cubic rhenium trioxide (+1% isotropic strain within the (110) plane) was studied in PET-OMat-S (machine-learned potential), where its lowest optical-branch frequency at the BZ center (negative for an imaginary mode) equals 323.3 cm⁻¹.

Within GGA-PBEsol, ordered PdNiGe0.5Si1.5 in Pm (+0.5% isotropic strain within the (001) plane) is found to have a first-shell Ge bond distance (max.) of 2.528 Å and a lattice strain perpendicular to the (001) planes of -0.539 %.

ZrNbC2 in Pmmn was studied in MACE-MPA-0 (machine-learned potential), where its lowest optical-branch frequency at the BZ center (negative for an imaginary mode) equals 135.7 cm⁻¹.

HgMnSSe in Cm (+4.5% isotropic strain within the (001) plane) was studied in LDA, where its magnetic moment equals 0.00 μ_B/atom.